First-principles data

Within AMSET without the carriers' screening of phonons (r2SCAN's bands fitted to HSE06's, with spin-orbit coupling), thallium scandium selenide (TlScSe$_2$) in R$\bar{3}$m, #166 (temperature: 900, bands: hse06, carriers: electrons, doping: 19) is found to have a Seebeck coefficient with 10¹⁹ electrons per cm³ at 900 K by AMSET of -513 μV/K, a peak power factor with electrons at 900 K by AMSET of 11.9 μW/(cm K²), a peak power factor with electrons at 900 K by AMSET along the best axis of 15.2 μW/(cm K²), a ratio of the best axis's peak power factor with electrons at 900 K by AMSET to the worst axis's at that doping of 2.8 and a peak figure of merit with electrons at 900 K for an assumed lattice of 0.74.
The (103) facet of sodium cadmium tin oxide (Na$_2$Cd$_3$SnO$_6$) in Fddd, #70 was studied in r²SCAN, where its surface energy equals 0.77 J/m².
The (011) surface of U8VMo2Tc in Imm2 was studied in r2SCAN+rVV10, where its surface energy equals 2.62 J/m².
The (001) facet of HfTa$_6$TeO$_{20}$ in P$\bar{4}$m2, #115 was studied in r²SCAN (remark: may be polar), where its surface energy equals 0.83 J/m².
The (112) surface of WRuSi in Pnma was studied in r²SCAN, where its work function equals 4.72 eV.
Within Boltzmann equation in r2SCAN+rVV10, PbSn3Se4 in P21/m (temperature: 300) is found to have a mean lattice thermal conductivity at 300 K by the Boltzmann equation in r2SCAN of 1.15 W/(m K), a lattice thermal conductivity in its worst direction at 300 K by the Boltzmann equation in r2SCAN of 0.68 W/(m K), a ratio of the best direction's lattice thermal conductivity to the worst's at 300 K by the Boltzmann equation in r2SCAN of 2.62, a mean width of the phonons, as a share of their frequency, at 300 K by the Boltzmann equation in r2SCAN of 2.16 % and a share of the lattice thermal conductivity that is tunnelling between modes at 300 K by the Boltzmann equation in r2SCAN of 11.66 %.
Within r²SCAN, the (0001) surface of Ca4Ta2O9 in P-3c1 is found to have a surface energy of 0.86 J/m².
Within r2SCAN's bands with HSE06's correction to the gap (with spin-orbit coupling), magnesium bismuth antimonide (Mg$_3$BiSb$_5$) in I2$_1$2$_1$2$_1$, #24 (temperature: 900, carriers: electrons, doping: 19) is found to have a calculated band gap with spin-orbit coupling of 1.11 eV.